Computed values

DFT (r2SCAN) gives H_i defect in amorphous In-Ga-Zn oxide, cation ratio In:Ga:Zn = 5:1:6 (charge -1, with H bonded to Zn at 1.75 Å, In at 1.77 Å, and 2.40 Å from the nearest O) (remark: a learned potential made the glass; this method's wavenumbers just missed their lab check) a highest harmonic wavenumber of H of 1697 cm-1 and a Bader charge of H of -0.39 e. DFT (r2SCAN) predicts that H_i defect in amorphous In-Ga oxide, cation ratio In:Ga = 1:5 (charge -1, with H bonded to Ga at 1.53 Å, and 2.34 Å from the nearest O) (remark: a learned potential made the glass; this method's wavenumbers just missed their lab check) has a highest harmonic wavenumber of H of 2066 cm-1 and a Bader charge of H of -0.36 e.